DFT results

gas-phase dissociation AlMe2(iPr-amd) → AlMe(iPr-amd) + CH3, iPr-amd: N,N'-diisopropylacetamidinato / ωB97M-V//ωB97X-D3(BJ) (remark: not checked against measurements) / bond dissociation energy at 0 K: 3.82 eV